First-principles data

| Compound | Case | Method | Remark | Desorption energy of the etch product [eV] |
|---|---|---|---|---|
| (01$\bar{1}$2) surface of GaF$_{3}$ with one extra GaF$_{3}$ unit | reaction Ga(acac)2* + F* → GaF(acac)2(g) at the added Ga atom (originally bonded to 6 F), in-plane supercell area: 2.01 nm2 | RPBE//r²SCAN+rVV10 | not checked against measurements; a state may be metastable | 0.67 |